Computed values

Formula	Space group	System	Method	Remark	Substitution energy [eV]
Al5Pd6	C2/m	cadmium replacing palladium (13-fold site), 1 out of 18	HSE06	doubtful: a label or description may not fit the structure that was computed	1.13